harmonic transition-state theory on rev-vdW-DF2 predicts that dissociation of adsorbed SiH2Cl2 into SiH2Cl* and Cl* on Si-terminated C54 TiSi2(111) (remark: this method missed its lab check on barriers; only an estimate, as no saddle converged) has a log₁₀ of the forward rate constant kf (s⁻¹) at 200 °C of 11.1, a log₁₀ of the forward rate constant kf (s⁻¹) at 300 °C of 11.4, a log₁₀ of the forward rate constant kf (s⁻¹) at 400 °C of 11.5, a log10(k_rev/s⁻¹) at 300 °C, per site at unit coverages of 8.6 and a log₁₀ of the surface reaction probability per collision from the gas phase at 300 °C of -1.0.
harmonic transition-state theory on r2SCAN+rVV10//rev-vdW-DF2 predicts that the decomposition step of surface-bound cyclic CH2CH2CH2CH2CH2CH2CHCH to cyclic CH2CH2CH2CHCH2CH2CHCH plus adsorbed H on Rh(211) (remark: the same calculation in rev-vdW-DF2 missed its lab check on barriers; the slab's lower magnetic state isn't used) has a log₁₀ of the forward rate constant kf (s⁻¹) at 200 °C of 7.8, a log₁₀ of the forward rate constant kf (s⁻¹) at 300 °C of 8.6, a log₁₀ of the forward rate constant kf (s⁻¹) at 400 °C of 9.1, a log10(k_rev/s⁻¹) at 300 °C, per site at unit coverages of 6.4 and a log₁₀ of the surface reaction probability per collision from the gas phase at 300 °C of 0.0.
harmonic transition-state theory on optB88-vdW//rev-vdW-DF2 predicts that the loss of one O atom from adsorbed HCHO to the Mo(111) surface, leaving CH2* and O* (remark: the same calculation in rev-vdW-DF2 missed its lab check on barriers) has a log₁₀ of the forward rate constant kf (s⁻¹) at 200 °C of 7.8, a log₁₀ of the forward rate constant kf (s⁻¹) at 300 °C of 8.7, a log₁₀ of the forward rate constant kf (s⁻¹) at 400 °C of 9.4, a log10(k_rev/s⁻¹) at 300 °C, per site at unit coverages of -0.6 and a log₁₀ of the surface reaction probability per collision from the gas phase at 300 °C of 0.0.
harmonic transition-state theory on rev-vdW-DF2 predicts that the reaction Al(CH3)2* → Al(CH3)* + CH3* on Ru(10-11) (remark: this method missed its lab check on barriers) has a log₁₀ of the forward rate constant kf (s⁻¹) at 200 °C of 12.4, a log₁₀ of the forward rate constant kf (s⁻¹) at 300 °C of 12.5, a log₁₀ of the forward rate constant kf (s⁻¹) at 400 °C of 12.5 and a log10(k_rev/s⁻¹) at 300 °C, per site at unit coverages of 4.5.
harmonic transition-state theory on rev-vdW-DF2 gives the elementary step CCHCHCHC* + * → CHCHCHC* + C* on Ir(111) (remark: this method missed its lab check on barriers) a log₁₀ of the forward rate constant kf (s⁻¹) at 200 °C of -4.9, a log₁₀ of the forward rate constant kf (s⁻¹) at 300 °C of -1.9, a log₁₀ of the forward rate constant kf (s⁻¹) at 400 °C of 0.2 and a log10(k_rev/s⁻¹) at 300 °C, per site at unit coverages of 3.6.
harmonic transition-state theory on optB88-vdW//rev-vdW-DF2 gives the reaction Si2H6* → SiH3SiH2* + H* on Si-terminated CoSi2(111) precovered with 5.4 SiCl per nm² (in-plane cell area 1.12 nm²) (remark: the same calculation in rev-vdW-DF2 missed its lab check on clean surfaces' barriers) a log₁₀ of the forward rate constant kf (s⁻¹) at 200 °C of 3.9, a log₁₀ of the forward rate constant kf (s⁻¹) at 300 °C of 5.2, a log₁₀ of the forward rate constant kf (s⁻¹) at 400 °C of 6.2, a log10(k_rev/s⁻¹) at 300 °C, per site at unit coverages of 2.8 and a log10 of the reactive sticking coefficient at 300 °C, neglecting site blocking by the layer of -4.7.
harmonic transition-state theory on rev-vdW-DF2 predicts that the reaction AlCpI2* → AlCpI* + I* on Al-terminated Al3Ta(110) (remark: this method missed its lab check on barriers) has a log₁₀ of the forward rate constant kf (s⁻¹) at 200 °C of 10.0, a log₁₀ of the forward rate constant kf (s⁻¹) at 300 °C of 10.4, a log₁₀ of the forward rate constant kf (s⁻¹) at 400 °C of 10.7, a log10(k_rev/s⁻¹) at 300 °C, per site at unit coverages of 12.4 and a log₁₀ of the surface reaction probability per collision from the gas phase at 300 °C of 0.0.
harmonic transition-state theory on RPBE//rev-vdW-DF2 gives the reaction iPr-amd* → CH3CH(CH2)NC(CH3)NCH(CH3)CH3* + H* on Co(0001) (iPr-amd: N,N'-diisopropylacetamidinate) a log₁₀ of the forward rate constant kf (s⁻¹) at 200 °C of -0.2, a log₁₀ of the forward rate constant kf (s⁻¹) at 300 °C of 1.9, a log₁₀ of the forward rate constant kf (s⁻¹) at 400 °C of 3.4 and a log10(k_rev/s⁻¹) at 300 °C, per site at unit coverages of 4.7.